{"compound": "orthorhombic PdPtZr2", "space_group": "Cmmm, #65", "system": "at the lattice parameters of Ti2PtPd", "method": "PBEsol", "electron-phonon resistivity at 300 K [μΩ cm]": 9.1}
{"compound": "hexagonal BaPPt", "space_group": "P-6m2, #187", "method": "r2SCAN", "electron-phonon resistivity at 300 K [μΩ cm]": 45.6}
{"compound": "rhombohedral Al2SeY2", "space_group": "R-3m, #166", "system": "at the lattice parameters of Y2Ga2Se", "method": "r2SCAN", "electron-phonon resistivity at 300 K [μΩ cm]": 36.6}
{"compound": "cubic Sb3Sc4Se", "space_group": "Pm-3m, #221", "system": "at the lattice parameters of Sc4As3Se", "method": "r2SCAN", "electron-phonon resistivity at 300 K [μΩ cm]": 15.3}
{"compound": "LaAlGe2", "space_group": "P-3m1", "method": "PBEsol", "electron-phonon resistivity at 300 K [μΩ cm]": 69.5}
{"compound": "orthorhombic AlMoPtTi", "space_group": "Pmmm, #47", "method": "PBEsol", "electron-phonon resistivity at 300 K [μΩ cm]": 38.3}
{"compound": "orthorhombic NTi3", "space_group": "Cmmm, #65", "system": "at the lattice parameters of Ti3O", "method": "r2SCAN", "electron-phonon resistivity at 300 K [μΩ cm]": 26.8}
{"compound": "CaMgPd2Zn", "space_group": "I-4m2", "method": "r2SCAN", "electron-phonon resistivity at 300 K [μΩ cm]": 8.2}